Relaxed structures from a DFT study of Mn on Ge's site in Ge4Se3S (P-1)

They can include metastable forms and reference structures, such as a clean host or a free molecule. Learned potentials proposed many of the starting structures, and made any amorphous part.

A periodic cell (Ge31MnS8Se24, charge +3), relaxed in DD-RSH-CAM:
64
Lattice="-11.7588 0.0165 -0.0215 3.5389 -2.9523 -10.8487 -3.7098 -11.5476 0.0072" pbc="T T T"
Ge -11.788 -13.398 -9.568
Ge -3.479 -10.569 -9.452
Ge -9.35 -10.514 -9.476
Ge -1.134 -7.67 -9.496
Ge -7.004 -7.637 -9.545
Ge -5.908 -13.459 -9.439
Ge 1.308 -4.809 -9.425
Se -2.554 -13.807 -9.329
Se -0.121 -10.88 -9.316
Se -9.517 -7.989 -9.292
Se -3.638 -8.029 -9.267
Ge -4.509 -4.811 -9.331
Se -5.988 -10.931 -9.215
Se -7.054 -5.117 -9.21
Se -1.211 -5.146 -9.195
Se -8.388 -13.82 -9.105
S -2.986 -10.954 -7.093
S -8.938 -10.859 -7.093
S -9.992 -5.106 -7.09
Se -7.704 -2.156 -7.06
Se -6.581 -7.978 -7.029
Se -0.675 -8.031 -6.972
S -4.101 -5.182 -6.994
Se -1.727 -2.237 -6.946
Ge -2.902 -13.385 -6.83
Ge -0.596 -10.59 -6.819
Ge -6.544 -10.515 -6.712
Ge -4.05 -7.611 -6.735
Ge -9.9 -7.535 -6.747
Ge -1.718 -4.799 -6.674
Ge -7.62 -4.708 -6.719
Ge -8.927 -13.238 -6.63
Ge -1.832 -7.019 -4.27
Ge -4.2 -9.832 -4.164
Ge -7.886 -6.937 -4.188
Ge -5.467 -3.975 -4.151
Ge -3.014 -1.297 -4.246
Ge -10.275 -9.621 -4.109
Ge 0.401 -3.836 -4.128
Se -5.376 -6.52 -3.875
Se -11.164 -6.416 -3.901
Se -4.023 -12.352 -3.801
Se -10.524 -12.123 -3.841
S -1.787 -9.726 -3.772
S -7.869 -9.345 -3.829
S -3.051 -3.66 -3.826
S -9.091 -3.12 -3.812
Mn -13.023 -12.289 -3.695
Se -3.545 -0.73 -1.759
Se -4.813 -9.419 -1.704
Se -2.391 -6.569 -1.75
Se -8.346 -6.346 -1.696
Se -6.019 -3.526 -1.67
Se -10.719 -9.272 -1.577
Se -11.857 -3.588 -1.621
Ge -7.348 -9.737 -1.493
Ge -8.543 -3.802 -1.519
Ge -13.222 -9.616 -1.395
Ge -4.898 -6.89 -1.398
Ge -10.82 -6.74 -1.382
Ge -2.607 -4.022 -1.439
Ge -6.063 -1.011 -1.421
Se -9.415 -0.652 -1.401
Ge -0.211 -1.094 -1.253

A periodic cell (Ge31MnS8Se24, charge +3, net moment 4 μB), relaxed in DD-RSH-CAM:
64
Lattice="-11.7588 0.0165 -0.0215 3.5389 -2.9523 -10.8487 -3.7098 -11.5476 0.0072" pbc="T T T"
Ge -5.917 -13.419 -9.566
Ge -11.751 -13.431 -9.472
Ge -3.514 -10.524 -9.538
Ge -1.106 -7.668 -9.517
Ge -6.997 -7.643 -9.533
Ge -9.33 -10.572 -9.421
Ge -4.537 -4.803 -9.434
Ge 1.368 -4.828 -9.396
Se -8.406 -13.808 -9.212
Se -2.479 -13.834 -9.169
Se -6.023 -10.898 -9.237
Se -9.488 -8.038 -9.208
Se -3.621 -8.001 -9.244
Se -1.153 -5.154 -9.188
Se -7.06 -5.116 -9.211
Se -0.091 -10.927 -9.136
S -3.091 -10.875 -7.151
S -8.866 -10.925 -7.056
S -9.964 -5.162 -7.057
S -4.083 -5.15 -7.061
Se -6.558 -7.99 -7.021
Se -0.696 -8.027 -6.994
Se -7.593 -2.237 -6.963
Se -1.735 -2.23 -7.028
Ge -8.768 -13.326 -6.691
Ge -2.989 -13.253 -6.738
Ge -6.49 -10.537 -6.728
Ge -0.742 -10.532 -6.695
Ge -9.913 -7.566 -6.686
Ge -4.037 -7.561 -6.737
Ge -7.579 -4.806 -6.68
Ge -1.705 -4.784 -6.695
Mn -8.807 -1.323 -4.497
Ge -10.158 -9.714 -4.165
Ge -6.858 -12.632 -4.081
Ge -4.414 -9.665 -4.094
Ge -7.905 -6.909 -4.115
Ge -2.088 -6.878 -4.136
Ge 0.431 -3.978 -4.146
Ge -5.446 -3.901 -4.1
Se -10.042 -12.22 -3.864
Se -4.32 -12.218 -3.865
Se -11.331 -6.501 -3.857
S -8.971 -3.729 -3.87
S -7.802 -9.307 -3.751
S -2.037 -9.272 -3.806
Se -5.397 -6.454 -3.8
S -3.079 -3.493 -3.778
Se -9.45 -0.615 -1.931
Se -10.789 -9.345 -1.671
Se -11.846 -3.528 -1.665
Se -4.86 -9.328 -1.58
Se -8.374 -6.456 -1.609
Se -2.471 -6.403 -1.626
Se -6.003 -3.563 -1.622
Se -3.519 -0.677 -1.575
Ge -13.299 -9.704 -1.494
Ge -8.548 -3.912 -1.503
Ge -7.379 -9.682 -1.382
Ge -10.882 -6.835 -1.369
Ge -2.608 -3.855 -1.408
Ge -6.051 -1.033 -1.373
Ge -0.117 -1.01 -1.396
Ge -4.959 -6.786 -1.299

A periodic cell (Ge31MnS8Se24, charge +3, net moment 4 μB), relaxed in DD-RSH-CAM:
64
Lattice="-11.7588 0.0165 -0.0215 3.5389 -2.9523 -10.8487 -3.7098 -11.5476 0.0072" pbc="T T T"
Ge -5.939 -13.405 -9.579
Ge -11.771 -13.422 -9.49
Ge -3.526 -10.514 -9.526
Ge -1.129 -7.669 -9.524
Ge -7.016 -7.63 -9.545
Ge -9.344 -10.558 -9.411
Ge -4.559 -4.783 -9.448
Ge 1.354 -4.821 -9.401
Se -8.431 -13.788 -9.227
Se -2.494 -13.823 -9.175
Se -6.031 -10.889 -9.242
Se -9.506 -8.022 -9.226
Se -3.635 -7.993 -9.244
Se -1.168 -5.155 -9.199
Se -7.083 -5.099 -9.231
Se -0.105 -10.921 -9.133
S -3.109 -10.881 -7.145
S -9.979 -5.152 -7.055
S -4.102 -5.141 -7.067
S -8.884 -10.911 -7.043
Se -6.575 -7.972 -7.023
Se -0.709 -8.02 -6.996
Se -7.604 -2.224 -6.963
Se -1.75 -2.224 -7.04
Ge -8.776 -13.32 -6.699
Ge -3.004 -13.263 -6.732
Ge -6.501 -10.518 -6.725
Ge -0.76 -10.529 -6.695
Ge -9.93 -7.565 -6.697
Ge -4.055 -7.547 -6.726
Ge -7.592 -4.801 -6.69
Ge -1.722 -4.771 -6.705
Mn -8.742 -1.352 -4.495
Ge -10.114 -9.736 -4.165
Ge -11.285 -4.015 -4.201
Ge -6.843 -12.643 -4.064
Ge -4.389 -9.69 -4.073
Ge -7.879 -6.929 -4.101
Ge -2.061 -6.907 -4.13
Ge -5.428 -3.911 -4.092
Se -4.3 -12.237 -3.864
Se -11.29 -6.545 -3.866
S -8.924 -3.758 -3.878
Se -9.995 -12.242 -3.847
S -2.01 -9.3 -3.8
Se -5.371 -6.466 -3.802
S -3.061 -3.503 -3.786
S -7.76 -9.337 -3.742
Se -9.421 -0.646 -1.934
Se -10.754 -9.373 -1.662
Se -11.814 -3.559 -1.688
Se -4.831 -9.348 -1.553
Se -8.342 -6.469 -1.601
Se -2.44 -6.427 -1.619
Se -5.971 -3.586 -1.601
Se -3.495 -0.7 -1.558
Ge -13.263 -9.737 -1.482
Ge -8.518 -3.923 -1.501
Ge -7.35 -9.699 -1.363
Ge -10.848 -6.859 -1.358
Ge -2.567 -3.884 -1.416
Ge -0.089 -1.05 -1.4
Ge -4.927 -6.803 -1.293
Ge -6.023 -1.059 -1.346
